Calculated properties

Crystal & Space group & System & Method & Remark & Result & experimental value \\
\hline
orthorhombic Sr3P4 & Fdd2 & - & WC & doubtful: it includes the strain energy of another functional's geometry & formation energy -1.08 eV/atom & - \\
diamond-cubic germanium & - & P = 3 GPa & GFN1-xTB (tight binding) & - & bulk modulus 84 GPa & Ge (diamond, Fd-3m) at ambient pressure: bulk modulus = 75 GPa (300 K) \\
orthorhombic bismuth selenoiodide & Pnma & - & DFT (LDA) & - & hole mass (harmonic mean over directions) 0.912 m_e & - \\
NiCu7 & Cmmm & at 8 GPa & DFT (LDA) & - & density of states within about 0.2 eV of the Fermi level 0.363 states/eV per atom & - \\
CaAl2C2 & P2/m & - & MACE-MPA-0 (machine-learned potential) & - & formation energy 0.15 eV/atom & - \\
hexagonal Ir5La & P6/mmm & - & DFT (LDA) & doubtful: it includes the strain energy of another functional's geometry & formation energy -0.19 eV/atom & - \\
ReSeTe & - & ultrathin sheet & DFT (LDA) & doubtful & lowest optical phonon at the zone centre (negative if imaginary) 142.1 cm⁻¹ & - \\
monoclinic Mn2SrO4 & C2/c & under uniaxial strain of +1.5% in the [100] direction & DFT-PBE & - & lattice constant a 8.625 Å; lattice constant b 9.830 Å; lattice constant c 6.057 Å; density 4.864 g/cm³; mean distance to the nearest neighbour 1.983 Å; shortest distance from Mn to its first shell of neighbours 1.886 Å & - \\
trigonal ordered Mg0.5Zn0.5Se & P3m1 & 12% unlike-species pairs, P3m1 ordering & DFT-HSE06 & doubtful: it includes the strain energy of another functional's geometry & energy relative to the P3m1 order with 25% unlike pairs -1.487 meV/atom & - \\
cubic GaNi2Ru & Fm-3m & P = 4 GPa & DFT-PBE & - & lattice constant a 5.817 Å; density 9.723 g/cm³; mean distance to the nearest neighbour 2.519 Å; shortest distance from Ga to its first shell of neighbours 2.519 Å; longest distance from Ga to its first shell of neighbours 2.519 Å; change in volume -2.107 % & - \\
tantalum diselenide & - & ultrathin sheet & vdW-DF2 & - & density of states within about 0.2 eV of the Fermi level 0.975 states/eV per atom & - \\
cubic triiron aluminide & Fm-3m & P = 12 GPa & DFT-PBEsol & doubtful & density of states within about 0.2 eV of the Fermi level 0.848 states/eV per atom; spin polarisation near the Fermi level -21.64 % & - \\
tetragonal ordered Si0.5Ge0.5 & I-4m2 & - & DFT-PBEsol & - & shear modulus (Hill average) 56.24 GPa; Young's modulus (Hill average) 137.1 GPa; elastic constant C11 164.9 GPa; elastic constant C12 26.24 GPa; elastic constant C13 53.05 GPa & - \\
GeAsSe & - & ultrathin sheet, in-plane uniaxial ε = +1%, ⊥ shortest lattice translation & DFT-PBE & - & energy relative to the unstrained cell 0.282 meV/atom; uniaxial stress, positive in tension 0.247 N/m & - \\
tetragonal CrTaC2 & P4/mmm & - & DFT-PBE & - & bulk modulus 269 GPa & - \\
rhombohedral ordered Sr0.5Ca0.5O & R-3m & P = 4 GPa & DFT-PBE & - & volume 15.2 Å³/atom & - \\
L10 FeNi & - & (100) biaxial strain, ε = +3% & EAM (force field) & - & energy relative to the unstrained cell 17.01 meV/atom; mean in-plane stress, positive in tension 7.536 GPa & - \\
hexagonal ordered W0.25Mo0.75S2 & P-6m2 & under uniaxial strain of -1.5% in the [11-20] direction & DFT-r2SCAN & - & calculated band gap 0.89 eV & - \\
hexagonal Co19Lu5B2C4 & P6/mmm & - & DFT-PBE & - & lattice constant a 4.957 Å; lattice constant c 16.28 Å & - \\
orthorhombic ordered Ta0.5Nb0.5As0.5P0.5 & Pmm2 & (001) biaxial strain, ε = +1.5% & revTPSS & - & calculated band gap 0.00 eV & - \\
Ga2PAs & P3m1 & +3% biaxial strain in the (0001) plane & DFT-PBEsol & - & volume 22.3 Å³/atom & - \\
hexagonal ReSTe & P-6m2 & P = 6 GPa & DFT (LDA) & - & density of states within about 0.2 eV of the Fermi level 0.820 states/eV per atom; largest spin moment on one atom 0.000 μB & - \\
monoclinic ordered ZnS0.5Se0.5 & Cm & - & HSE06@PBE & - & calculated smallest direct gap 2.784 eV & - \\
tetragonal NiCoHfSi2 & I-4m2 & (001) biaxial strain, ε = -1.6% & DFT-PBEsol & - & density of states within about 0.2 eV of the Fermi level 0.701 states/eV per atom; energy relative to the unstrained cell 5.847 meV/atom; mean in-plane stress, positive in tension -4.737 GPa & - \\
orthorhombic manganese arsenide & Pnma & - & DFT-r2SCAN & doubtful: this method may have relaxed the cell to another structure than the given one & net magnetic moment 1.83 μB/atom & MnAs (phase not stated): saturation moment per atom = 1.7 μB (low-temperature saturation value) \\
monoclinic InVLi2O4 & P2/m & - & DFT-PBE & - & density of states within about 0.2 eV of the Fermi level 0.349 states/eV per atom; spin polarisation near the Fermi level 100 %; largest spin moment on one atom 1.815 μB & - \\
tetragonal ordered PbHf0.5Ti0.5O3 & P4mm & +2% (001) biaxial strain, out-of-plane dimension fixed & DFT-PBE & doubtful & mean electron effective mass 1.14 m_e & - \\
monoclinic Cd3STe2 & Cm & (001) biaxial strain, ε = -1.2% & DFT-PBE & - & energy relative to the unstrained cell 2.144 meV/atom; mean in-plane stress, positive in tension -0.814 GPa & - \\
Ge2V2Te5 & P3m1 & - & vdW-DF-C09 & - & largest spin moment on one atom 2.778 μB & - \\
monoclinic V2TiWO8 & P2/m & P = 4 GPa & DFT-PBE & - & density of states within about 0.4 eV of the Fermi level 0.460 states/eV per atom; spin polarisation near the Fermi level 76.48 %; largest spin moment on one atom 1.365 μB & - \\
monoclinic GeZrO4 & Pc & - & MACE-MPA-0 (machine-learned potential) & - & lowest optical phonon at the zone centre (negative if imaginary) 89.05 cm⁻¹ & - \\
orthorhombic AgInO & Cmme & - & DFT-PBE & - & formation energy -0.30 eV/atom & - \\